NaSbSe2 [R-3m], with the lattice vectors of NaAsSe2 by DFT (r2SCAN) → modulus of rigidity (Hill average) 32.61 GPa, Young's modulus E in the Hill approximation 83.99 GPa, elastic modulus C11 121.1 GPa, elastic modulus C12 42.48 GPa, elastic modulus C13 46.17 GPa
Sn3Ge3Si4 [Imm2] by MACE-MPA-0 (machine-learned potential) → modulus of rigidity (Hill average) 22.62 GPa, Young's modulus E in the Hill approximation 60.67 GPa, Poisson's ratio (Hill) 0.341, Vickers hardness H_V from an empirical formula 3.415 GPa, longitudinal sound velocity v_l (polycrystalline) 4.556 km s⁻¹, aggregate shear-wave velocity V_S 2.237 km s⁻¹